Formula  System  Method  Remark  Quadrupole coupling C_Q of ⁶⁷Zn [MHz]
amorphous InGaZnO4  Zn atom (bonded to 4 O at 1.93 to 2.07 Å), defect-free, quenched sample 8  HSE06 on r²SCAN geometries  such values missed their lab check; a learned potential made the glass  19.1